Calculated properties

crystal  space group  system  theory  remark  result
Ti3Ta2NbC6  #156  -  SCAN  doubtful: it includes the strain energy of another functional's geometry  formation energy per atom -0.84 eV/atom
HoNi2Zn  #62  -  PBE  -  average volume per atom 15.9 Å3/atom
CuInO2  R-3m  on the lattice of CuRhO2  r2SCAN  -  mean nearest-neighbour (NN) spacing 1.844 Å; mean distance between the indium site and the 6 closest atoms 2.085 Å
GeSi3O8  C2  -1.2% biaxial strain in the (001) plane  HSE06@PBE  -  computed Eg^dir 6.856 eV
CdSnO2  #99  -  PBE+D3  -  formation energy per atom -1.12 eV/atom
B2 ScPt  -  -  PBE  without LO-TO splitting  highest-frequency Γ mode without LO–TO splitting 157 cm-1
Li2Ga2SSe3  #156  -  optB88-vdW  -  average volume per atom 21.1 Å3/atom
ZrTa2N3  #164  -  PBE  -  computed Eg 0.00 eV